Simulation summary

crystal; symmetry; case; functional; γ_surf [J/m2]
(10-11)-oriented ZrGe2O6 surface; P-31m; -; r2SCAN+rVV10; 1.48
LaMg4Al2; Cmmm; (010) surface; r²SCAN; 0.84
(151)-oriented HfNbB3 surface; Cmcm; -; r²SCAN; 3.17
(21-34)-oriented PbInTe2 surface; R-3m; -; r2SCAN+rVV10; 0.41
(010)-oriented Mo2Be3B2 surface; Cmmm; -; r²SCAN; 1.52
(100)-oriented Mg2Si5N8 surface; Pmn21; -; r²SCAN; 2.21
(21-30)-oriented Gd3Rh2Tl3 surface; P-62m; -; r²SCAN; 1.00
K3Ge(OH)S3·H2O; P-1; (101) surface; r2SCAN+rVV10; 0.34
(11-1)-oriented Cu2B2Se3S surface; C2; -; r²SCAN; 0.28
(11-22)-oriented ZrTi2 surface; P6/mmm; -; r²SCAN; 1.90
(010)-oriented Sc4Sb3Te surface; Cmmm; -; r2SCAN+rVV10; 0.70
(21-31)-oriented Mg2Be17 surface; R-3m; -; r2SCAN+rVV10; 1.98